Y2PtSn (No. 225) by r2SCAN => calculated band gap 0.00 eV
Ag2CdSnSeS3 (Cm) by HSE06 => calculated band gap 1.11 eV
Cu16OsMo7O32 (No. 1) by HSEsol => calculated band gap 1.51 eV
AlF3 (Cmcm) by DD-RSH-CAM => calculated band gap 15.64 eV [experimental value: AlF3 (R-3c): band gap = 11.0 eV (approximate value)]
Sr2ScTaO6 (P21/c) by HSE06 => calculated band gap 5.12 eV
VSi15(CN2)8N16 (No. 1) by HSE06 => calculated band gap 2.70 eV
Ba3Te2Cl (No. 139) by r²SCAN+rVV10 => calculated band gap 0.00 eV
ytterbium iron garnet (Yb3Fe5O12) by HSE06 => calculated band gap 3.22 eV
S2O5F2 (No. 114) by DD-r²SCANH => calculated band gap 11.57 eV
BaZn2O3 (No. 36) by DD-r²SCANH with spin-orbit coupling => calculated band gap 4.60 eV
MnGa7Rh8F48 (P-1) by r²SCAN0 => calculated band gap 3.93 eV
MgGa2GeN4 (No. 31) by G0W0 with spin-orbit coupling => calculated band gap 3.99 eV
Ga26SnN27 (No. 225) by r²SCANh => calculated band gap 0.00 eV
CsAuSnS3 (P4/mcc) by r²SCAN+rVV10 => calculated band gap 2.32 eV
LiGeSbSe3 (No. 1) by HSE06 => calculated band gap 0.64 eV
Cu2SnTe3 (No. 44) by HSE06 => calculated band gap 0.10 eV